Relaxed structures from a DFT study of P substituting for Al at the coincidence interface of RuAl(110) with Ta-terminated WC-type TaN(0001)

They can include metastable forms and reference structures, such as a clean host or a free molecule. Learned potentials proposed many of the starting structures, and made any amorphous part.

A slab (Al71N60PRu72Ta80), relaxed in r2SCAN with the first 64 atoms held:
284
Lattice="5.9655 8.4365 0 -11.931 8.4365 0 0 0 34.61" pbc="T T F"
N -7.121 5.087 13.635
N -4.138 9.305 13.635
N 0.288 2.91 13.717
N -2.124 4.574 13.695
N 0.577 5.854 13.723
N -4.454 6.329 13.667
N -9.497 6.762 13.686
N 3.271 7.128 13.717
N -1.829 7.568 13.686
N -6.803 8.029 13.68
N 0.858 8.792 13.695
N -9.223 9.69 13.701
N 3.56 10.072 13.723
N -1.472 10.547 13.667
N -6.514 10.981 13.686
N 1.154 11.786 13.686
N -3.82 12.247 13.68
N -8.938 12.615 13.714
N -6.24 13.908 13.701
N -5.955 16.833 13.714
Ta -5.48 4.962 15.148
Ta -7.744 6.663 15.117
Ta -5.074 7.925 15.134
Ta -2.498 9.18 15.148
Ta -4.761 10.881 15.117
Ta -2.091 12.143 15.134
Ta -0.699 1.495 15.214
Ta -3.192 3.158 15.166
Ta -0.463 4.375 15.161
Ta 2.284 5.713 15.214
Ta -2.798 6.119 15.161
Ta -0.21 7.376 15.166
Ta -10.173 8.265 15.16
Ta 2.52 8.593 15.161
Ta -7.499 9.578 15.185
Ta 0.185 10.337 15.161
Ta -9.926 11.238 15.174
Ta -7.19 12.484 15.16
Ta -4.517 13.796 15.185
Ta -6.944 15.456 15.174
Ru -2.602 7.623 17.318
Ru 0.381 11.841 17.318
Ru 0.407 3.446 17.375
Ru -8.766 7.546 17.354
Ru -5.931 7.513 17.41
Ru 3.39 7.664 17.375
Ru -2.948 11.731 17.41
Ru -5.783 11.764 17.354
Ru -8.652 11.877 17.371
Ru -5.669 16.095 17.371
Ru -2.416 3.528 17.461
Ru 0.566 7.746 17.461
Al -7.264 5.331 17.554
Al -4.137 5.532 17.618
Al -1.043 5.674 17.604
Al -4.282 9.549 17.554
Al -10.13 9.738 17.606
Al -1.155 9.75 17.618
Al 1.939 9.892 17.604
Al -7.148 13.956 17.606
Al -1.139 1.342 17.839
Al 1.844 5.56 17.839
Al -7.227 9.692 17.823
Al -4.244 13.91 17.823
Ta -0.691 1.522 6.522
Ta -3.074 3.207 6.514
Ta -0.391 4.473 6.52
Ta -5.459 4.899 6.502
Ta 2.291 5.741 6.522
Ta -2.775 6.161 6.507
Ta -7.848 6.593 6.502
Ta -0.091 7.425 6.514
Ta -5.162 7.855 6.5
Ta -10.237 8.279 6.515
Ta 2.591 8.691 6.52
Ta -2.476 9.117 6.502
Ta -7.552 9.546 6.509
Ta 0.208 10.379 6.507
Ta -4.866 10.811 6.502
Ta -9.939 11.228 6.52
Ta -2.179 12.074 6.5
Ta -7.254 12.497 6.515
Ta -4.569 13.764 6.509
Ta -6.956 15.446 6.52
N 0.303 2.928 7.991
N -2.081 4.613 7.982
N 0.602 5.879 7.989
N -4.464 6.308 7.97
N 3.286 7.146 7.991
N -1.781 7.569 7.975
N -6.851 8.002 7.971
N 0.902 8.832 7.982
N -4.166 9.265 7.968
N -9.24 9.685 7.984
N 3.585 10.097 7.989
N -1.481 10.527 7.97
N -6.555 10.953 7.977
N 1.202 11.788 7.975
N -3.868 12.22 7.971
N -8.944 12.634 7.989
N -1.183 13.483 7.968
N -6.258 13.903 7.984
N -3.572 15.171 7.977
N -5.961 16.852 7.989
Ta -0.691 1.524 9.4
Ta -3.075 3.209 9.39
Ta -0.392 4.474 9.396
Ta -5.456 4.905 9.374
Ta 2.292 5.742 9.4
Ta -2.774 6.166 9.381
Ta -7.841 6.6 9.374
Ta -0.092 7.428 9.39
Ta -5.157 7.863 9.372
Ta -10.232 8.282 9.391
Ta 2.59 8.692 9.396
Ta -2.473 9.124 9.373
Ta -7.545 9.551 9.384
Ta 0.209 10.384 9.381
Ta -4.859 10.818 9.374
Ta -9.936 11.23 9.397
Ta -2.174 12.081 9.372
Ta -7.249 12.5 9.391
Ta -4.562 13.769 9.384
Ta -6.953 15.448 9.397
N 0.299 2.922 10.847
N -2.086 4.61 10.834
N -7.143 5.055 10.811
N 0.6 5.873 10.843
N -4.462 6.313 10.817
N 3.282 7.14 10.847
N -1.784 7.57 10.825
N -6.844 8.014 10.819
N 0.896 8.828 10.834
N -4.16 9.273 10.811
N -9.232 9.688 10.838
N 3.583 10.091 10.843
N -1.479 10.532 10.817
N -6.551 10.957 10.827
N 1.199 11.788 10.825
N -3.861 12.232 10.819
N -8.943 12.635 10.845
N -6.249 13.906 10.838
N -3.568 15.175 10.827
N -5.96 16.853 10.845
Ta -7.831 6.614 12.25
Ta -4.848 10.832 12.25
Ta -0.7 1.511 12.303
Ta -3.09 3.194 12.278
Ta -0.406 4.463 12.286
Ta -5.453 4.913 12.256
Ta 2.282 5.729 12.303
Ta -2.782 6.159 12.267
Ta -0.107 7.413 12.277
Ta -5.145 7.876 12.25
Ta -10.227 8.287 12.277
Ta 2.577 8.681 12.286
Ta -2.47 9.131 12.256
Ta -7.533 9.563 12.28
Ta 0.201 10.377 12.267
Ta -9.938 11.224 12.286
Ta -2.163 12.094 12.25
Ta -7.244 12.506 12.277
Ta -4.55 13.781 12.28
Ta -6.955 15.442 12.286
Al -4.14 3.448 19.605
Ru -5.681 5.504 19.606
Ru -2.642 5.541 19.636
Al -4.175 7.592 19.601
Al -1.155 7.665 19.611
Ru -2.699 9.721 19.606
Ru 0.341 9.76 19.637
Al -1.193 11.81 19.6
Ru 0.361 1.296 19.731
Al -1.113 3.427 19.713
Al 1.82 3.438 19.676
Ru 3.344 5.517 19.729
Ru 0.318 5.551 19.703
Al -10.141 7.583 19.667
Al -7.214 7.595 19.697
Al 1.866 7.646 19.712
Al 4.8 7.657 19.678
Ru -8.699 9.724 19.716
Ru -5.662 9.681 19.665
Ru 3.301 9.772 19.704
Al -7.161 11.802 19.672
Al -4.232 11.813 19.698
Ru -5.715 13.944 19.715
Ru -2.678 13.899 19.665
Al -4.164 5.514 21.742
Ru -2.668 7.624 21.74
Al -1.185 9.732 21.739
Ru 0.317 11.842 21.74
Al -1.166 1.305 21.827
Ru -2.678 3.405 21.766
Ru 0.331 3.408 21.796
Al -7.143 5.497 21.776
Al -1.186 5.521 21.798
Al 1.817 5.524 21.815
Ru -8.651 7.603 21.79
Ru -5.655 7.606 21.761
Ru 0.31 7.631 21.771
Ru 3.302 7.644 21.797
Al -7.151 9.712 21.79
Al -4.161 9.716 21.779
Al 1.804 9.739 21.808
Ru -8.636 11.832 21.795
Ru -5.667 11.821 21.79
Ru -2.673 11.825 21.761
Al -4.171 13.931 21.793
Ru -5.646 16.059 21.79
Al -10.139 9.728 21.863
Al -7.15 13.946 21.851
Al -1.183 3.466 23.829
Al 4.793 7.559 23.846
Al -4.159 3.395 23.873
Al 1.8 3.392 23.907
Ru -5.644 5.509 23.883
Ru -2.685 5.516 23.897
Ru 0.319 5.519 23.914
Ru 3.285 5.51 23.935
Al -10.138 7.618 23.905
Al -7.149 7.606 23.882
Al -4.159 7.625 23.864
Al -1.181 7.62 23.871
Al 1.81 7.634 23.89
Ru -8.633 9.718 23.911
Ru -5.66 9.717 23.902
Ru -2.662 9.727 23.888
Ru 0.305 9.731 23.88
Al -7.153 11.831 23.904
Al -4.161 11.82 23.882
Al -1.171 11.839 23.863
Ru -5.643 13.933 23.927
Ru -2.677 13.935 23.897
Ru 0.253 1.292 24.004
Ru 3.352 9.734 23.985
P -1.188 1.292 25.952
Ru -2.622 3.333 25.977
Ru 0.253 3.331 25.984
Al -7.144 5.504 25.99
Al -4.151 5.496 25.993
Al -1.184 5.499 26.01
Al 1.796 5.508 26.007
Ru -8.643 7.595 25.993
Ru -5.653 7.609 25.972
Ru -2.669 7.615 25.972
Ru 0.315 7.604 25.982
Ru 3.349 7.689 25.982
Al -10.03 9.724 26.014
Al -7.152 9.721 26.021
Al -4.161 9.722 25.998
Al -1.172 9.725 26.004
Al 1.706 9.726 25.99
Ru -5.655 11.829 25.99
Ru -2.666 11.831 25.972
Ru 0.319 11.849 25.975
Ru -8.644 11.851 26.002
Al -4.173 13.949 26.01
Al -7.139 13.952 26.031
Ru -5.707 16.123 25.995
Ru 0.181 1.276 27.948
Ru 3.415 9.736 27.941
Al 1.755 3.348 28.069
Al -4.14 3.374 28.061
Al -1.177 3.533 28.136
Ru -5.645 5.498 28.079
Ru -2.707 5.528 28.091
Ru 0.352 5.534 28.093
Ru 3.246 5.477 28.098
Al 4.775 7.477 28.145
Al -10.153 7.636 28.077
Al -7.137 7.612 28.068
Al -4.177 7.633 28.056
Al -1.177 7.605 28.073
Al 1.842 7.66 28.058
Ru -8.639 9.718 28.128
Ru -5.656 9.727 28.096
Ru -2.661 9.715 28.087
Ru 0.315 9.727 28.109
Al -7.148 11.84 28.089
Al -4.14 11.813 28.062
Al -1.179 11.834 28.061
Ru -5.618 13.918 28.108
Ru -2.673 13.944 28.087

A slab (Al71N60PRu72Ta80), relaxed in r2SCAN with the first 64 atoms held:
284
Lattice="5.9655 8.4365 0 -11.931 8.4365 0 0 0 34.61" pbc="T T F"
N -7.121 5.087 13.635
N -4.138 9.305 13.635
N 0.288 2.91 13.717
N -2.124 4.574 13.695
N 0.577 5.854 13.723
N -4.454 6.329 13.667
N -9.497 6.762 13.686
N 3.271 7.128 13.717
N -1.829 7.568 13.686
N -6.803 8.029 13.68
N 0.858 8.792 13.695
N -9.223 9.69 13.701
N 3.56 10.072 13.723
N -1.472 10.547 13.667
N -6.514 10.981 13.686
N 1.154 11.786 13.686
N -3.82 12.247 13.68
N -8.938 12.615 13.714
N -6.24 13.908 13.701
N -5.955 16.833 13.714
Ta -5.48 4.962 15.148
Ta -7.744 6.663 15.117
Ta -5.074 7.925 15.134
Ta -2.498 9.18 15.148
Ta -4.761 10.881 15.117
Ta -2.091 12.143 15.134
Ta -0.699 1.495 15.214
Ta -3.192 3.158 15.166
Ta -0.463 4.375 15.161
Ta 2.284 5.713 15.214
Ta -2.798 6.119 15.161
Ta -0.21 7.376 15.166
Ta -10.173 8.265 15.16
Ta 2.52 8.593 15.161
Ta -7.499 9.578 15.185
Ta 0.185 10.337 15.161
Ta -9.926 11.238 15.174
Ta -7.19 12.484 15.16
Ta -4.517 13.796 15.185
Ta -6.944 15.456 15.174
Ru -2.602 7.623 17.318
Ru 0.381 11.841 17.318
Ru 0.407 3.446 17.375
Ru -8.766 7.546 17.354
Ru -5.931 7.513 17.41
Ru 3.39 7.664 17.375
Ru -2.948 11.731 17.41
Ru -5.783 11.764 17.354
Ru -8.652 11.877 17.371
Ru -5.669 16.095 17.371
Ru -2.416 3.528 17.461
Ru 0.566 7.746 17.461
Al -7.264 5.331 17.554
Al -4.137 5.532 17.618
Al -1.043 5.674 17.604
Al -4.282 9.549 17.554
Al -10.13 9.738 17.606
Al -1.155 9.75 17.618
Al 1.939 9.892 17.604
Al -7.148 13.956 17.606
Al -1.139 1.342 17.839
Al 1.844 5.56 17.839
Al -7.227 9.692 17.823
Al -4.244 13.91 17.823
P -4.195 9.232 4.701
Ta -0.685 1.531 6.524
Ta -3.07 3.213 6.515
Ta -0.39 4.482 6.519
Ta -5.477 4.873 6.508
Ta 2.296 5.747 6.521
Ta -2.771 6.15 6.508
Ta -7.866 6.567 6.508
Ta -0.071 7.427 6.522
Ta -5.195 7.808 6.473
Ta -10.232 8.285 6.516
Ta 2.605 8.698 6.524
Ta -2.44 9.108 6.473
Ta -7.563 9.546 6.509
Ta 0.224 10.37 6.514
Ta -4.887 10.843 6.474
Ta -9.93 11.232 6.52
Ta -2.181 12.071 6.507
Ta -7.26 12.517 6.523
Ta -4.583 13.776 6.515
Ta -6.954 15.461 6.525
N -4.169 9.261 7.928
N 0.306 2.933 7.99
N -2.083 4.62 7.978
N 0.606 5.88 7.992
N -4.466 6.291 7.974
N 3.289 7.152 7.995
N -1.774 7.56 7.98
N -6.866 7.994 7.975
N 0.909 8.832 7.989
N -9.233 9.686 7.98
N 3.59 10.101 7.991
N -1.473 10.528 7.976
N -6.566 10.957 7.982
N 1.203 11.783 7.98
N -3.869 12.229 7.976
N -8.944 12.638 7.993
N -1.193 13.468 7.969
N -6.26 13.91 7.99
N -3.576 15.171 7.981
N -5.958 16.858 7.991
Ta -0.688 1.528 9.402
Ta -3.074 3.211 9.392
Ta -0.391 4.476 9.397
Ta -5.458 4.902 9.377
Ta 2.293 5.744 9.403
Ta -2.775 6.166 9.379
Ta -7.844 6.597 9.377
Ta -0.091 7.428 9.394
Ta -5.16 7.859 9.361
Ta -10.231 8.284 9.392
Ta 2.594 8.694 9.4
Ta -2.474 9.121 9.363
Ta -7.544 9.55 9.382
Ta 0.21 10.382 9.386
Ta -4.861 10.816 9.363
Ta -9.935 11.232 9.398
Ta -2.178 12.076 9.373
Ta -7.249 12.502 9.395
Ta -4.565 13.77 9.388
Ta -6.952 15.452 9.401
N 0.3 2.924 10.848
N -2.086 4.611 10.835
N -7.144 5.052 10.814
N 0.601 5.873 10.845
N -4.463 6.313 10.815
N 3.283 7.141 10.85
N -1.785 7.57 10.824
N -6.844 8.012 10.818
N 0.898 8.828 10.838
N -4.161 9.271 10.802
N -9.231 9.688 10.838
N 3.584 10.093 10.845
N -1.481 10.529 10.817
N -6.55 10.956 10.826
N 1.199 11.787 10.826
N -3.863 12.23 10.819
N -8.943 12.636 10.846
N -6.25 13.907 10.841
N -3.569 15.175 10.829
N -5.959 16.855 10.847
Ta -5.145 7.876 12.246
Ta -4.848 10.831 12.246
Ta -0.7 1.512 12.304
Ta -3.09 3.195 12.278
Ta -0.406 4.463 12.286
Ta -5.454 4.913 12.256
Ta 2.283 5.73 12.304
Ta -2.782 6.159 12.266
Ta -7.831 6.613 12.25
Ta -0.108 7.413 12.278
Ta -10.226 8.288 12.278
Ta 2.577 8.681 12.288
Ta -2.471 9.131 12.252
Ta -7.533 9.563 12.279
Ta 0.201 10.376 12.268
Ta -9.937 11.224 12.286
Ta -2.163 12.093 12.251
Ta -7.244 12.505 12.278
Ta -4.551 13.781 12.281
Ta -6.955 15.443 12.287
Al -4.136 3.452 19.611
Ru -5.68 5.508 19.601
Ru -2.64 5.547 19.632
Al -4.176 7.596 19.608
Al -1.155 7.669 19.614
Ru -2.698 9.723 19.602
Ru 0.343 9.763 19.633
Al -1.193 11.814 19.601
Ru 0.361 1.3 19.732
Al -1.112 3.431 19.716
Al 1.817 3.441 19.679
Ru 3.344 5.52 19.732
Ru 0.321 5.557 19.701
Al -10.142 7.586 19.675
Al -7.213 7.598 19.701
Al 1.867 7.65 19.719
Al 4.8 7.66 19.68
Ru -8.7 9.728 19.714
Ru -5.663 9.684 19.662
Ru 3.302 9.775 19.705
Al -7.162 11.805 19.672
Al -4.232 11.816 19.698
Ru -5.716 13.947 19.717
Ru -2.681 13.904 19.663
Al -4.163 5.525 21.731
Al -1.173 9.742 21.727
Ru 0.317 11.853 21.737
Al -1.165 1.313 21.822
Ru -2.67 3.421 21.772
Ru 0.329 3.422 21.805
Al -7.153 5.502 21.761
Al -1.176 5.528 21.788
Al 1.818 5.533 21.818
Ru -8.648 7.61 21.798
Ru -5.659 7.615 21.775
Ru -2.663 7.631 21.753
Ru 0.308 7.637 21.78
Ru 3.309 7.642 21.805
Al -7.163 9.72 21.784
Al -4.161 9.719 21.764
Al 1.798 9.748 21.8
Ru -8.639 11.842 21.798
Ru -5.67 11.826 21.79
Ru -2.675 11.828 21.759
Al -4.171 13.936 21.796
Ru -5.653 16.059 21.798
Al -10.131 9.733 21.857
Al -7.148 13.952 21.861
Ru 0.312 1.304 23.941
Al -4.173 3.41 23.862
Al -1.177 3.415 23.894
Al 1.809 3.41 23.918
Ru -5.665 5.528 23.855
Ru -2.664 5.527 23.868
Ru 0.315 5.526 23.911
Ru 3.288 5.523 23.94
Al -10.125 7.624 23.911
Al -7.131 7.62 23.922
Al -4.157 7.627 23.888
Al -1.199 7.624 23.911
Al 1.797 7.636 23.897
Al 4.792 7.628 23.911
Ru -8.631 9.731 23.925
Ru -5.671 9.719 23.874
Ru -2.649 9.725 23.855
Ru 0.3 9.736 23.888
Ru 3.295 9.745 23.917
Al -7.151 11.845 23.907
Al -4.157 11.835 23.873
Al -1.175 11.847 23.86
Ru -5.645 13.947 23.93
Ru -2.671 13.948 23.895
Al -4.175 5.482 25.857
Al -4.153 9.769 25.854
Al -1.191 1.297 26.032
Ru -2.684 3.408 25.981
Ru 0.303 3.405 26.009
Al -7.147 5.515 25.973
Al -1.181 5.51 25.99
Al 1.789 5.516 26.041
Ru -8.616 7.629 26.007
Ru 0.29 7.626 25.998
Ru 3.284 7.626 25.996
Al -10.116 9.738 26.044
Al -7.141 9.743 26.003
Al -1.177 9.737 25.975
Al 1.787 9.725 26.009
Ru -5.64 11.846 25.99
Ru -2.66 11.841 25.981
Ru 0.301 11.844 25.978
Ru -8.628 11.851 26.017
Al -7.136 13.958 26.035
Al -4.143 13.965 26.021
Ru -5.645 16.067 26.004
Ru -5.602 7.626 26.104
Ru -2.719 7.623 26.104
Al -4.186 3.338 28.04
Ru -5.509 5.575 27.982
Ru -2.865 5.595 27.979
Ru -5.455 9.66 27.986
Ru -2.82 9.669 27.979
Al -4.136 11.917 28.046
Ru 0.287 1.323 28.118
Al 1.8 3.406 28.095
Al -1.257 3.457 28.076
Ru 0.278 5.511 28.115
Ru 3.313 5.492 28.117
Al -7.152 7.647 28.127
Al -1.165 7.607 28.125
Al 1.799 7.595 28.083
Al 4.783 7.625 28.075
Al -10.124 7.657 28.091
Ru -8.603 9.741 28.121
Ru 0.276 9.709 28.096
Ru 3.279 9.722 28.112
Al -7.069 11.797 28.084
Al -1.179 11.842 28.061
Ru -5.64 13.967 28.118
Ru -2.628 13.979 28.101
